## MgO (Fm-3m), recoiling Mg atom, bonded to 6 O, 184-atom cell at 0 K, kicked along [-1 0.09 0.76], 37° from pointing at a bonded neighbour, on a line that passes 0.5 Å from the Mg atom 2.9 Å ahead, one trajectory after a recoil of 74 eV
r2SCAN molecular dynamics results
recoil atom kinetic energy after 33.83 fs: 0.87 eV

## Si(100)-(2×1), with one Cl on each dimer atom, etch step FNO(g) → F (held as an anion, near the surface but with no covalent bond to it) + NO (near the surface, with no covalent bond to it), with none of the surface's bonds parted, where the NO is held as a cation (the first reaction of FNO near the Si-Si back bond of (*Si)2(*SiCl)SiCl), 1.18 nm² cell
r2SCAN+rVV10 results
remark: the saddle may be that of another motion
difference in outward supercell dipole between the transition state and the starting surface (TS minus surface): 0.47 e Å
TS Hirshfeld charge (reacting Si atom): 0.10 e
TS Hirshfeld charge (reacting F atom): -0.19 e
TS Hirshfeld charge (reacting N atom): 0.23 e

## hydroxylated (0001) surface of α-Al₂O₃ with a bridging OH density of 15.3 nm⁻², O atom (bonded to C and Al; accepting an H bond from O; one of 3 alike) of intact adsorbed Al(OiPr)3, coverage 0.73 × 10¹⁴ cm⁻²
r2SCAN on r2SCAN+rVV10 geometries results
Bader charge on O in the ground state: -1.39 e
Bader atomic charge q(O) in the core-hole final state, hole charge counted: -0.79 e
ΔN_Bader of the adsorbate (core-hole state minus ground state, overestimates charge transfer): 0.11
range of initial-state O 1s core-level shifts among like atoms (max − min): 0.30 eV

## Ni2Si (Pnma), S trapped at a vacancy of Ni, the lowest of the inequivalent Ni sites, S next to 8 Ni, one Si atom moved from its own site to a site of Ni, including the vacancy's formation, S taken from H2S with release of H2, removed Ni referred to the pure element
PBEsol on rescaled r2SCAN geometries results
remark: not checked against measurements
solution energy without ZPE correction: 3.15 eV
ZPE-corrected solution energy (ZPE from r2SCAN): 3.07 eV